Computed values

| Compound | Space group | Functional | Modulus of elasticity in shear [GPa] | E-modulus [GPa] |
|---|---|---|---|---|
| monoclinic Zn3IrSr3 | #12 | r2SCAN+rVV10 | 17 | 44 |